Task: estimate the r2SCAN-D4/SMD//B3LYP-D4 result for Ge–Ge oxidation by H2O2(aq) in the GeH2(GeH3)-GeH3 cluster model of Ge (4 further explicit waters, etchant at 1 mol/L, one-step oxidation) (remark: this method missed its lab check).
Answer: Gibbs free energy of the reactant complex relative to the separated reactants at 25 °C 25.7 kJ/mol, Gibbs free energy of activation from the separated reactants, 2 × Ge–O formed, Ge–Ge and O–O broken, T = 25 °C 129.8 kJ/mol and free energy of the product complex with respect to the isolated reactants at 25 °C -323.7 kJ/mol

Task: estimate the ωB97M-V/C-PCM//B3LYP-D4 result for the cleavage of the Ge–Ge bond in the Ge cluster model Ge(GeH3)(OH)F-GeH3 by aqueous OH⁻ (3 further explicit waters, etchant at 1 mol/L, associative path) (remark: this method missed its lab check).
Answer: Gibbs free energy of the reactant complex relative to the separated reactants at 25 °C -0.2 kJ/mol, free energy of TS1 (Ge–O formation with H transfer) relative to the isolated reactants at 25 °C 11.2 kJ/mol, Gibbs energy change from the separated reactants to the first intermediate (adduct) at 25 °C -17.9 kJ/mol, ΔG(separated reactants → TS2) for Ge–Ge bond cleavage at 25 °C 35.4 kJ/mol, Gibbs energy of the 2nd intermediate with respect to the infinitely separated reactants at 25 °C (bond ruptured, new group attached to the centre) 32.0 kJ/mol and ΔG‡ for H transfer via TS3 measured from the separated reactants at 25 °C 49.1 kJ/mol

Task: estimate the ωB97M-V/SMD//B3LYP-D4 result for the aqueous-phase oxidation of Si(SiH3)F2-SiH3 (a model cluster for silicon) by HO2⁻ at the Si-Si bond (4 further explicit waters, etchant at 1 mol/L, multistep oxidation) (remark: this method missed its lab check).
Answer: Gibbs free energy of the reactant complex relative to the separated reactants at 25 °C 17.0 kJ/mol, ΔG(separated reactants → intermediate adduct) at 25 °C -49.0 kJ/mol, G(TS2) − G(separated reactants) for Si–O bond making, Si–Si and O–O bond breaking and H transfer at 25 °C -14.0 kJ/mol and free energy of the product complex with respect to the isolated reactants at 25 °C -597.8 kJ/mol

Q: What does ωB97M-V/C-PCM//B3LYP-D4 give for the oxidation of Si(OH)3-H at its Si-H bond by HCl-containing aqueous H2O2 (3 further explicit waters, etchant at 1 mol/L, its parts already together, multistep oxidation) (remark: this method missed its lab check)?
A: The Gibbs free energy of the reactant complex relative to the separated reactants at 25 °C is 18.3 kJ/mol, the ΔG‡(TS1) relative to separated reactants (Si–O formation + 2 H transfers, 25 °C) is 61.4 kJ/mol, the ΔG(separated reactants → intermediate adduct) at 25 °C is 44.3 kJ/mol, the Gibbs energy of TS II relative to the separated reactants, H–O bond formation, Si–H bond cleavage, O–O bond cleavage and 2 H transfers, 25 °C is 105.4 kJ/mol and the free energy of the product complex with respect to the isolated reactants at 25 °C is -442.5 kJ/mol.

Task: estimate the ωB97M-V/C-PCM//B3LYP-D4 result for the aqueous oxidation of the Ge-H bond of GeH(SiH3)2-H (a SiGe cluster model) by peracetic acid with HF (3 further explicit waters, etchant at 1 mol/L, its parts already together, one-step oxidation) (remark: this method missed its lab check).
Answer: Gibbs free energy of the reactant complex relative to the separated reactants at 25 °C 35.3 kJ/mol and free energy of the product complex with respect to the isolated reactants at 25 °C -332.9 kJ/mol

Q: What does ωB97M-V/C-PCM//B3LYP-D4 give for the aqueous cleavage of the Si-O bond of Si(OH)2F-OSi(OH)3 (a cluster model of SiO2) by water (6 further explicit waters, in pure water, associative path) (remark: this method missed its lab check)?
A: The Gibbs free energy of the reactant complex relative to the separated reactants at 25 °C is -3.5 kJ/mol, the activation free energy from the separated reactants to the first transition state (Si–O bond formation) at 25 °C is 30.1 kJ/mol, the Gibbs energy change from the separated reactants to the first intermediate (adduct) at 25 °C is 29.8 kJ/mol, the G_rel of intermediate 2 (adduct, 25 °C, reference: reactants at infinite separation) is 38.3 kJ/mol, the ΔG‡ for H transfer via TS3 measured from the separated reactants at 25 °C is 45.3 kJ/mol and the Gibbs free energy change for forming the third intermediate (adduct) from the isolated reactants at 25 °C is 41.1 kJ/mol.

Q: What does DLPNO-CCSD(T)/CBS//B3LYP-D4 plus ωB97M-V/SMD solvation give for the aqueous cleavage of the Si-N bond of Si(OH)3-NHSiH3 (a cluster model of silicon nitride) by water (2 further explicit waters, in pure water, associative path) (remark: this method missed its lab check)?
A: The Gibbs free energy of the reactant complex relative to the separated reactants at 25 °C is 18.0 kJ/mol, the ΔG‡(TS1) relative to separated reactants (Si–O formation + 2 H transfers, 25 °C) is 103.8 kJ/mol, the ΔG(separated reactants → intermediate adduct) at 25 °C is 29.8 kJ/mol, the ΔG of TS2 vs. separated reactants (Si–N cleavage, 25 °C) is 34.4 kJ/mol and the free energy of the product complex with respect to the isolated reactants at 25 °C is -12.5 kJ/mol.

Task: estimate the DLPNO-CCSD(T)/CBS//B3LYP-D4 plus ωB97M-V/SMD solvation result for the rupture of the Si–N linkage of Si(NH2)3–NH2 (a molecular model of silicon nitride) on reaction with the F⁻ ion in water (4 further explicit waters, etchant at 1 mol/L, associative path) (remark: this method missed its lab check).
Answer: Gibbs free energy of the reactant complex relative to the separated reactants at 25 °C 24.8 kJ/mol, activation free energy from the separated reactants to the first transition state (Si–F bond formation) at 25 °C 58.1 kJ/mol, Gibbs energy change from the separated reactants to the first intermediate (adduct) at 25 °C 44.1 kJ/mol, Gibbs free energy of the second transition state (H transfer) relative to the separated reactants at 25 °C 49.8 kJ/mol, G_rel of intermediate 2 (adduct, 25 °C, reference: reactants at infinite separation) 30.6 kJ/mol and Gibbs free energy change for forming the third intermediate (adduct) from the isolated reactants at 25 °C 31.3 kJ/mol

Q: What does DLPNO-CCSD(T)/CBS//B3LYP-D4 plus ωB97M-V/SMD solvation give for the aqueous cleavage of the Si-Si bond of SiF3-SiH2SiH3 (a cluster model of silicon) by water (3 further explicit waters, in pure water, associative path) (remark: this method missed its lab check)?
A: The Gibbs free energy of the reactant complex relative to the separated reactants at 25 °C is 24.8 kJ/mol, the free energy of TS1 (Si–O formation with H transfer) relative to the isolated reactants at 25 °C is 54.2 kJ/mol, the ΔG(separated reactants → intermediate adduct) at 25 °C is 22.0 kJ/mol, the relative Gibbs energy of TS2 at 25 °C (Si-Si bond cleavage and 3 H transfers, separated reactants = 0) is 101.1 kJ/mol and the free energy of the product complex with respect to the isolated reactants at 25 °C is -81.0 kJ/mol.

Task: estimate the PBE0-D3(BJ)/SMD//B3LYP-D4 result for Si-H bond cleavage in Si(SiH3)3-H (Si cluster model) by aqueous F⁻ (1 further explicit water, etchant at 1 mol/L, associative path) (remark: this method missed its lab check; with so few waters the separated reactants lie too high, so the etchant seems too reactive).
Answer: Gibbs free energy of the reactant complex relative to the separated reactants at 25 °C 25.9 kJ/mol, activation free energy from the separated reactants to the first transition state (Si–F bond formation) at 25 °C 31.7 kJ/mol, ΔG(separated reactants → intermediate adduct) at 25 °C 18.9 kJ/mol, ΔG(TS2, Si–H cleavage + H transfer) vs. separated reactants at 25 °C 80.1 kJ/mol and free energy of the product complex with respect to the isolated reactants at 25 °C -23.4 kJ/mol

Q: What does ωB97M-V/C-PCM//B3LYP-D4 give for the aqueous cleavage of the Hf-N bond of Hf(OH)3-NH2 (a cluster model of the oxidised surface of a nitride of Hf) by HF with H3O⁺ (3 further explicit waters, etchant at 1 mol/L, its parts already together, a path on which the metal first binds the new group) (remark: this method missed its lab check; includes the metal's uptake of water; the metal may hold too few waters)?
A: The Gibbs free energy of the reactant complex relative to the separated reactants at 25 °C is -192.7 kJ/mol, the activation free energy from the separated reactants to the first transition state (Hf–F bond formation) at 25 °C is -150.8 kJ/mol, the relative free energy of the pre-cleavage intermediate carrying a new non-aqua ligand on the metal (25 °C, sum of isolated reactants set to zero) is -229.8 kJ/mol, the ΔG of TS2 vs. separated reactants (Hf–N cleavage, 25 °C) is -186.0 kJ/mol and the free energy of the product complex with respect to the isolated reactants at 25 °C is -241.8 kJ/mol.

Task: estimate the ωB97M-V/SMD//B3LYP-D4 result for H3PO4-mediated Al–P bond scission in the AlP model cluster Al(OH)2(H2O)-PH2 in water (3 further explicit waters, etchant at 1 mol/L, a path on which the metal first binds the new group) (remark: this method missed its lab check; includes the metal's uptake of water; the metal may hold too few waters).
Answer: Gibbs free energy of the reactant complex relative to the separated reactants at 25 °C -11.9 kJ/mol, Gibbs free energy at 25 °C of intermediate Int1 (after the metal binds a new ligand other than water, before bond cleavage) referenced to the infinitely separated reactants 3.7 kJ/mol, Gibbs free energy of the second intermediate (bond intact, new non-water ligand on the metal) relative to the separated reactants at 25 °C -40.6 kJ/mol, ΔG‡ for H transfer via TS3 measured from the separated reactants at 25 °C -8.5 kJ/mol, free-energy change from the separated reactants to the third intermediate at 25 °C (scissile bond intact, incoming non-water group coordinated to the metal) -96.6 kJ/mol and free energy of the product complex with respect to the isolated reactants at 25 °C -120.6 kJ/mol

Q: What does PBE0-D3(BJ)/SMD//B3LYP-D4 give for the H2C2O4-mediated scission of the Ta–O bond of the Ta2O5 cluster model TaO(OH)2-OTaO(OH)2 in water (3 further explicit waters, etchant at 1 mol/L, a path on which the metal first binds the new group) (remark: this method missed its lab check; includes the metal's uptake of water; the metal may hold too few waters; forms with a further bridge, which can be much lower, were left out)?
A: The Gibbs free energy of the reactant complex relative to the separated reactants at 25 °C is -68.2 kJ/mol, the activation free energy from the separated reactants to the first transition state (Ta–O bond formation) at 25 °C is -61.9 kJ/mol, the Gibbs free energy at 25 °C of intermediate Int1 (after the metal binds a new ligand other than water, before bond cleavage) referenced to the infinitely separated reactants is -91.0 kJ/mol, the Gibbs energy at 25 °C of the second transition state, where the tantalum–oxygen bond forms, referenced to infinitely separated reactants is -53.4 kJ/mol, the Gibbs free energy of the second intermediate (bond intact, new non-water ligand on the metal) relative to the separated reactants at 25 °C is -129.9 kJ/mol and the Gibbs free energy change at 25 °C from the separated reactants to the third transition state (2 H transfers) is -71.8 kJ/mol.

Q: What does ωB97M-V/C-PCM//B3LYP-D4 give for the aqueous cleavage of the Ge-N bond of GeF3-NHGe(OH)3 (a cluster model of the oxidised surface of a nitride of Ge) by H2O2 (keeping its O-O bond) (3 further explicit waters, etchant at 1 mol/L, associative path) (remark: this method missed its lab check)?
A: The Gibbs free energy of the reactant complex relative to the separated reactants at 25 °C is 27.9 kJ/mol, the activation free energy from the separated reactants to the first transition state (Ge–O bond formation) at 25 °C is 40.2 kJ/mol, the Gibbs energy change from the separated reactants to the first intermediate (adduct) at 25 °C is 12.8 kJ/mol, the G_rel of intermediate 2 (adduct, 25 °C, reference: reactants at infinite separation) is 9.6 kJ/mol, the Gibbs free energy change at 25 °C from the separated reactants to the third transition state (2 H transfers) is 18.6 kJ/mol and the Gibbs free energy change for forming the third intermediate (adduct) from the isolated reactants at 25 °C is -14.0 kJ/mol.

Q: What does LC-ωPBE-D3(BJ)/SMD//B3LYP-D4 give for aqueous Nb-O scission with F⁻ as the etching species (NbO(OH)2-ONbO(OH)2 cluster for Nb2O5) (3 further explicit waters, etchant at 1 mol/L, a path on which the metal first binds the new group) (remark: this method missed its lab check; includes the metal's uptake of water; the metal may hold too few waters; forms with a further bridge, which can be much lower, were left out)?
A: The Gibbs free energy of the reactant complex relative to the separated reactants at 25 °C is -14.2 kJ/mol, the activation free energy from the separated reactants to the first transition state (Nb–F bond formation) at 25 °C is -5.8 kJ/mol, the relative free energy of the pre-cleavage intermediate carrying a new non-aqua ligand on the metal (25 °C, sum of isolated reactants set to zero) is -50.9 kJ/mol and the free energy of the product complex with respect to the isolated reactants at 25 °C is -20.0 kJ/mol.

Task: estimate the DLPNO-CCSD(T)/CBS//B3LYP-D4 plus ωB97M-V/SMD solvation result for the aqueous cleavage of the Si-Si bond of SiF3-SiH2SiH3 (a cluster model of silicon) by HF2⁻ (3 further explicit waters, etchant at 1 mol/L, associative path) (remark: this method missed its lab check).
Answer: Gibbs free energy of the reactant complex relative to the separated reactants at 25 °C 20.7 kJ/mol, Gibbs energy change from the separated reactants to the first intermediate (adduct) at 25 °C -10.0 kJ/mol, G(TS2) − G(separated reactants) for the Si–F bond-forming and H-transfer step at 25 °C 16.6 kJ/mol, G_rel of intermediate 2 (adduct, 25 °C, reference: reactants at infinite separation) 4.0 kJ/mol, Gibbs energy of the third transition state relative to the separated reactants (Si-Si breaks and H transfer, 25 °C) 49.1 kJ/mol and free energy of the product complex with respect to the isolated reactants at 25 °C -147.4 kJ/mol

Task: estimate the r2SCAN-D4/SMD//B3LYP-D4 result for the aqueous cleavage of the In-O bond of In(OH)2(H2O)-OZn(OH)(H2O)2 (a cluster model of an oxide of In, Ga, Zn or Sn, such as IGZO or ITO) by acid hydrolysis with H3O⁺ (3 further explicit waters, etchant at 1 mol/L, hydrolysis) (remark: this method missed its lab check; includes the metal's uptake of water; the metal may hold too few waters; forms with a further bridge, which can be much lower, were left out).
Answer: Gibbs free energy of the reactant complex relative to the separated reactants at 25 °C -60.1 kJ/mol, Gibbs energy of the transition state relative to the separated reactants (In-O breaking and H transfer, 25 °C) -29.3 kJ/mol and free energy of the product complex with respect to the isolated reactants at 25 °C -49.2 kJ/mol

Task: estimate the ωB97M-V/C-PCM//B3LYP-D4 result for H2SO4-mediated W–O bond scission in the WO3 model cluster WO2(OH)-OWO2OH in water (3 further explicit waters, etchant at 1 mol/L, its parts already together, a path on which the metal first binds the new group) (remark: this method missed its lab check; includes the metal's uptake of water; the metal may hold too few waters; forms with a further bridge, which can be much lower, were left out).
Answer: Gibbs free energy of the reactant complex relative to the separated reactants at 25 °C -55.1 kJ/mol, activation free energy from the separated reactants to the first transition state (W–O bond formation) at 25 °C -65.1 kJ/mol, Gibbs free energy at 25 °C of intermediate Int1 (after the metal binds a new ligand other than water, before bond cleavage) referenced to the infinitely separated reactants -67.9 kJ/mol, Gibbs energy at 25 °C of the second transition state, where the tungsten–oxygen bond forms, referenced to infinitely separated reactants -63.2 kJ/mol, Gibbs free energy of the second intermediate (bond intact, new non-water ligand on the metal) relative to the separated reactants at 25 °C -87.2 kJ/mol and Gibbs free energy change from the isolated reactants to transition state 3 (tungsten–oxygen bond scission) at 25 °C -54.8 kJ/mol

Task: estimate the PBE0-D3(BJ)/SMD//B3LYP-D4 result for the aqueous cleavage of the Si-Ge bond of Si(GeH3)2(OH)-GeH3 (a cluster model of SiGe) by NH2O⁻ (3 further explicit waters, etchant at 1 mol/L, associative path) (remark: this method missed its lab check).
Answer: Gibbs free energy of the reactant complex relative to the separated reactants at 25 °C -25.4 kJ/mol, free energy of TS1 (Si–O formation with H transfer) relative to the isolated reactants at 25 °C 20.0 kJ/mol, Gibbs energy change from the separated reactants to the first intermediate (adduct) at 25 °C -3.7 kJ/mol, Gibbs energy of the 2nd intermediate with respect to the infinitely separated reactants at 25 °C (bond ruptured, new group attached to the centre) -7.2 kJ/mol, ΔG‡ for H transfer via TS3 measured from the separated reactants at 25 °C 1.8 kJ/mol and free energy of the product complex with respect to the isolated reactants at 25 °C -67.5 kJ/mol

Q: What does ωB97M-V/C-PCM//B3LYP-D4 give for Si–O bond scission by water in the low-k SiOCH cluster model Si(CH3)(OH)2–OSiH3 under aqueous conditions (1 further explicit water, in pure water, direct path with no adduct) (remark: this method missed its lab check)?
A: The Gibbs free energy of the reactant complex relative to the separated reactants at 25 °C is 13.9 kJ/mol, the Gibbs energy of activation Δ‡G at 25 °C referenced to the separated reactants (Si–O bond making and breaking, 2 hydrogen transfers) is 131.1 kJ/mol and the free energy of the product complex with respect to the isolated reactants at 25 °C is 30.3 kJ/mol.

Q: What does r2SCAN-D4/SMD//B3LYP-D4 give for water attack on the SiN_x model cluster Si(NH2)2(OH)-NHSiH3 in the aqueous phase with rupture of the Si–N bond (4 further explicit waters, in pure water, associative path) (remark: this method missed its lab check)?
A: The Gibbs free energy of the reactant complex relative to the separated reactants at 25 °C is 5.6 kJ/mol, the activation free energy from the separated reactants to the first transition state (Si–O bond formation) at 25 °C is 46.7 kJ/mol, the Gibbs energy change from the separated reactants to the first intermediate (adduct) at 25 °C is 41.6 kJ/mol, the G(TS2, 2 H transfers) − G(separated reactants) at 25 °C is 36.5 kJ/mol, the G_rel of intermediate 2 (adduct, 25 °C, reference: reactants at infinite separation) is -13.5 kJ/mol and the ΔG‡ for H transfer via TS3 measured from the separated reactants at 25 °C is 16.8 kJ/mol.

Q: What does ωB97M-V/SMD//B3LYP-D4 give for the aqueous oxidation of the Si-Si bond of SiH-Si under the dimer of a nine-atom cage cut from Si(100) and capped with H (a cluster model of silicon) by peracetic acid (3 further explicit waters, etchant at 1 mol/L, multistep oxidation) (remark: this method missed its lab check)?
A: The Gibbs free energy of the reactant complex relative to the separated reactants at 25 °C is 21.2 kJ/mol, the G(intermediate) − G(separated reactants) with the bond still intact at 25 °C is 83.4 kJ/mol, the Gibbs free energy change from the free reactants to the second transition state (Si–O bond forms as the Si–Si and O–O bonds break) at 25 °C is 108.4 kJ/mol and the free energy of the product complex with respect to the isolated reactants at 25 °C is -455.3 kJ/mol.

Task: estimate the r2SCAN-D4/SMD//B3LYP-D4 result for the aqueous oxidation of the Si-Si bond of Si(SiH3)2F-SiH3 (a cluster model of silicon) by H2O2 with NH3 (3 further explicit waters, etchant at 1 mol/L, its parts already together, multistep oxidation) (remark: this method missed its lab check).
Answer: Gibbs free energy of the reactant complex relative to the separated reactants at 25 °C 24.5 kJ/mol, ΔG(separated reactants → intermediate adduct) at 25 °C 2.2 kJ/mol, G(TS2) − G(separated reactants) for Si–O bond making, Si–Si and O–O bond breaking and H transfer at 25 °C -2.0 kJ/mol and free energy of the product complex with respect to the isolated reactants at 25 °C -486.6 kJ/mol

Task: estimate the ωB97M-V/SMD//B3LYP-D4 result for the aqueous-phase reaction of HF with Si(SiH3)(OH)2-SiH3 (Si cluster model) that breaks the Si-Si bond (no further explicit waters, etchant at 1 mol/L, direct path with no adduct) (remark: this method missed its lab check).
Answer: Gibbs free energy of the reactant complex relative to the separated reactants at 25 °C 5.4 kJ/mol, transition-state Gibbs energy measured from the separated reactants, for formation of the Si-F bond, breaking of the Si-Si bond and transfer of H, 25 °C 152.6 kJ/mol and free energy of the product complex with respect to the isolated reactants at 25 °C -138.1 kJ/mol

Q: What does ωB97M-V/SMD//B3LYP-D4 give for the aqueous-phase reaction of HF with SiH2(SiH3)-SiH3 (Si cluster model) that breaks the Si-Si bond (1 further explicit water, etchant at 1 mol/L, associative path) (remark: this method missed its lab check)?
A: The Gibbs free energy of the reactant complex relative to the separated reactants at 25 °C is 23.0 kJ/mol, the free energy of TS1 (Si–F formation with H transfer) relative to the isolated reactants at 25 °C is 149.2 kJ/mol, the ΔG‡ measured from the separated reactants at 25 °C (TS2: Si–Si scission and H transfer) is 148.1 kJ/mol and the free energy of the product complex with respect to the isolated reactants at 25 °C is -57.1 kJ/mol.

Task: estimate the ωB97M-V/SMD//B3LYP-D4 result for the HO2⁻-mediated scission of Ti-N in TiF3-NHTi(OH)3 (oxidised-surface cluster model of Ti nitride) in water, without breaking the O-O bond of HO2⁻ (3 further explicit waters, etchant at 1 mol/L, a path on which the metal first binds the new group) (remark: this method missed its lab check; includes the metal's uptake of water; the metal may hold too few waters; forms with a further bridge, which can be much lower, were left out).
Answer: Gibbs free energy of the reactant complex relative to the separated reactants at 25 °C -139.8 kJ/mol, activation free energy from the separated reactants to the first transition state (Ti–O bond formation) at 25 °C -106.0 kJ/mol, Gibbs free energy at 25 °C of intermediate Int1 (after the metal binds a new ligand other than water, before bond cleavage) referenced to the infinitely separated reactants -123.4 kJ/mol, Gibbs free energy of the second transition state (H transfer) relative to the separated reactants at 25 °C -110.1 kJ/mol, Gibbs free energy of the second intermediate (bond intact, new non-water ligand on the metal) relative to the separated reactants at 25 °C -140.8 kJ/mol and Gibbs free energy change at 25 °C from the separated reactants to the third transition state (2 H transfers) -139.9 kJ/mol

Task: estimate the r2SCAN-D4/SMD//B3LYP-D4 result for SiH2(SiH3)-H + H3O⁺ (aq), acid hydrolysis of the Si-H bond (Si cluster) (3 further explicit waters, etchant at 1 mol/L, direct path with no adduct) (remark: this method missed its lab check; probably too high, as the hydronium must stay beside the bond).
Answer: Gibbs free energy of the reactant complex relative to the separated reactants at 25 °C 33.0 kJ/mol and Gibbs free energy of activation for Si–O bond formation, Si–H bond cleavage and 2 H transfers at 25 °C relative to the separated reactants 119.5 kJ/mol

Q: What does ωB97M-V/SMD//B3LYP-D4 give for aqueous Sc-N scission with F⁻ as the etching species (ScF2(H2O)-NHSc(OH)2(H2O) cluster for ScN) (3 further explicit waters, etchant at 1 mol/L, a path on which the metal first binds the new group) (remark: this method missed its lab check; includes the metal's uptake of water; the metal may hold too few waters; forms with a further bridge, which can be much lower, were left out)?
A: The Gibbs free energy of the reactant complex relative to the separated reactants at 25 °C is -69.1 kJ/mol, the activation free energy from the separated reactants to the first transition state (Sc–F bond formation) at 25 °C is -35.4 kJ/mol, the relative free energy of the pre-cleavage intermediate carrying a new non-aqua ligand on the metal (25 °C, sum of isolated reactants set to zero) is -93.4 kJ/mol, the Gibbs energy of the Sc–N cleavage/H-transfer transition state TS2 at 25 °C relative to the reactants at infinite separation is -46.2 kJ/mol and the free energy of the product complex with respect to the isolated reactants at 25 °C is -156.1 kJ/mol.

Task: estimate the DLPNO-CCSD(T)/CBS//B3LYP-D4 plus ωB97M-V/SMD solvation result for the aqueous cleavage of the Si-Si bond of SiH2F-SiH3 (a cluster model of silicon) by acid hydrolysis with H3O⁺ (3 further explicit waters, etchant at 1 mol/L, associative path) (remark: this method missed its lab check; probably too high, as the hydronium must stay beside the bond).
Answer: Gibbs free energy of the reactant complex relative to the separated reactants at 25 °C 38.8 kJ/mol, ΔG(separated reactants → intermediate adduct) at 25 °C 55.0 kJ/mol, relative Gibbs energy of TS2 at 25 °C (Si-Si bond cleavage and 2 H transfers, separated reactants = 0) 169.7 kJ/mol and free energy of the product complex with respect to the isolated reactants at 25 °C -57.3 kJ/mol

Task: estimate the ωB97M-V/C-PCM//B3LYP-D4 result for the scission of the Si–O bond in the borosilicate glass model cluster Si(OH)3-OB(OH)2 by aqueous H2F3⁻ (3 further explicit waters, etchant at 1 mol/L, associative path) (remark: this method missed its lab check).
Answer: Gibbs free energy of the reactant complex relative to the separated reactants at 25 °C 9.2 kJ/mol, activation free energy from the separated reactants to the first transition state (Si–F bond formation) at 25 °C 34.6 kJ/mol, ΔG(separated reactants → intermediate adduct) at 25 °C 17.4 kJ/mol, ΔG‡ of TS2 (Si–O scission with 2 H transfers, 25 °C) measured from the separated reactants 40.5 kJ/mol and free energy of the product complex with respect to the isolated reactants at 25 °C -7.7 kJ/mol

Q: What does PBE0-D3(BJ)/SMD//B3LYP-D4 give for Si nitride Si-N scission by H3PO4 (SiF3-NHSi(OH)3 cluster, aqueous phase) (3 further explicit waters, etchant at 1 mol/L, associative path) (remark: this method missed its lab check)?
A: The Gibbs free energy of the reactant complex relative to the separated reactants at 25 °C is 16.7 kJ/mol, the Gibbs energy change from the separated reactants to the first intermediate (adduct) at 25 °C is -1.5 kJ/mol, the Gibbs free energy of the second transition state (H transfer) relative to the separated reactants at 25 °C is 23.8 kJ/mol, the G_rel of intermediate 2 (adduct, 25 °C, reference: reactants at infinite separation) is -18.5 kJ/mol, the Gibbs free energy of TS3 (Si-O bond formation) relative to the separated reactants at 25 °C is 8.9 kJ/mol and the Gibbs free energy change for forming the third intermediate (adduct) from the isolated reactants at 25 °C is -25.6 kJ/mol.

Q: What does r2SCAN-D4/SMD//B3LYP-D4 give for the H3PO4-assisted aqueous reaction Si(OH)3-OSi(NH2)3 + H2O (Si–O cleavage, Si oxynitride cluster model) (3 further explicit waters, etchant at 1 mol/L, associative path) (remark: this method missed its lab check)?
A: The Gibbs free energy of the reactant complex relative to the separated reactants at 25 °C is -28.6 kJ/mol, the ΔG‡(TS1) relative to separated reactants (Si–O formation + 2 H transfers, 25 °C) is 27.6 kJ/mol, the Gibbs energy change from the separated reactants to the first intermediate (adduct) at 25 °C is 24.7 kJ/mol, the G_rel of intermediate 2 (adduct, 25 °C, reference: reactants at infinite separation) is 57.0 kJ/mol and the free energy of the product complex with respect to the isolated reactants at 25 °C is -18.8 kJ/mol.